Calculated properties

CGe3Hf4 (Pm-3m, no. 221) / PET-OMAD-S (machine-learned potential) (remark: doubtful: the cell and its end members may not have kept one structure) / ΔH_mix relative to HfC (Fm-3m) and HfGe (Fm-3m): 313.2 meV/atom